| compound | symmetry | case | theory | remark | result |
|---|---|---|---|---|---|
| O5 Ta1 V1 | P2₁/m | -1.2% biaxial strain parallel to (001) | PET-MAD-S 1.6 (machine-learned potential) | - | strain energy Es 2.434 meV atom⁻¹; average in-plane normal stress (+ tensile, − compressive) -2.581 GPa |
| 3C-silicon carbide | - | -1% biaxial strain parallel to (001) | PBE | - | strain energy Es 2.855 meV atom⁻¹; average in-plane normal stress (+ tensile, − compressive) -4.408 GPa |
| L21 AuCuZn₂ | - | uniaxial [111] strain of -2% | SevenNet-l3i5 (machine-learned potential) | - | strain energy Es 1.228 meV atom⁻¹; applied uniaxial stress (σ > 0 for tension) -1.411 GPa |
| SnGeTe2 | P4/mmm | +2% biaxial strain in the (001) plane | r2SCAN | - | strain energy Es 9.400 meV atom⁻¹; average in-plane normal stress (+ tensile, − compressive) 2.505 GPa |
| Al2 Cu1 Ru1 | Cmme | sheared by +4.5% between the [010] and [001] axes | MACE-MPA-0 (machine-learned potential) | - | strain energy Es 7.638 meV atom⁻¹; stress in shear 4.026 GPa |
| B1 H8 Na1 O7 | P1̄ | +2% biaxial strain parallel to (001) | MACE-MPA-0+D3(BJ) (machine-learned potential) | - | strain energy Es 0.932 meV atom⁻¹; average in-plane normal stress (+ tensile, − compressive) 0.851 GPa |
| SiGe | Ama2 | +1.5% shear strain between [001] and [010] | LDA | - | strain energy Es 1.074 meV atom⁻¹; stress in shear 1.113 GPa |
| Co1 Fe1 Ni5 Pt1 | P4/mmm | uniaxial [110] strain of -2.4% | EAM (force field) | - | strain energy Es 3.947 meV atom⁻¹; applied uniaxial stress (σ > 0 for tension) -4.947 GPa |
| ordered Cd₀.₅Zn₀.₅Te | R3m | sheared by +2.4% between the [11̄00] and [0001] axes | PBE | - | strain energy Es 0.845 meV atom⁻¹; stress in shear 0.342 GPa |
| rutile SnO2 | P42/mnm | +2.4% biaxial strain in the (110) plane | rigid-ion Morse (force field) | - | strain energy Es 20.62 meV atom⁻¹; average in-plane normal stress (+ tensile, − compressive) 10.93 GPa |
| ordered Ba₀.₅Sr₀.₅NbO₃ | P4/mmm | -2.25% biaxial strain parallel to (001) | PBEsol | doubtful | strain energy Es 17.48 meV atom⁻¹ |
| Se1 Te1 | P3₂21 | -0.8% biaxial strain parallel to (0001) | LDA | - | strain energy Es 0.563 meV atom⁻¹; average in-plane normal stress (+ tensile, − compressive) -0.419 GPa |
| In₂Te₅ (diindium pentatelluride) | I4/m | uniaxial [001] strain of +1.5% | LDA | - | strain energy Es 1.241 meV atom⁻¹; applied uniaxial stress (σ > 0 for tension) 0.804 GPa |
| ordered PbS₀.₇₅Se₀.₂₅ | Pmmm | -3.6% biaxial strain parallel to (001) | PET-OMat-S (machine-learned potential) | - | strain energy Es 21.42 meV atom⁻¹; average in-plane normal stress (+ tensile, − compressive) -3.617 GPa |
| Mo1 Se1 Te1 | P3̄m1 | -3.6% biaxial strain parallel to (0001) | optB88-vdW | - | strain energy Es 35.62 meV atom⁻¹; average in-plane normal stress (+ tensile, − compressive) -6.825 GPa |
| B4 Fe1 Ni3 | Pm | sheared by +3.6% between the [010] and [001] axes | PBE | doubtful: it includes the strain energy of another functional's geometry | strain energy Es 5.541 meV atom⁻¹ |